1. reduced-density amorphous InGaZnO4 (ρ = 4.75 g cm⁻³), In atom (neighbours O at 2.09, 2.09, 2.14, 2.19 and 2.27 Å; nearest metal Zn at 2.90 Å; 4.08 Å from the defect) at an O vacancy holding one H (charge 0; as H on metal; the missing O was bonded to 2 In and 1 Ga; nearest metals Ga at 1.7 Å, In at 1.9 Å, Ga at 3.3 Å, In at 3.4 Å and Zn at 3.7 Å): LAK on r2SCAN geometries (remark: not checked against measurements; a learned potential made the glass; the isotropic part lacks core polarization; this form is never the stable one in HSE06) Fermi contact term for ¹¹⁵In 216 MHz, smallest-magnitude principal value of the ¹¹⁵In hyperfine tensor 209 MHz, ¹¹⁵In hyperfine coupling tensor principal component (intermediate in magnitude) 210 MHz, principal hyperfine parameter A_ii of ¹¹⁵In (largest in magnitude) 229 MHz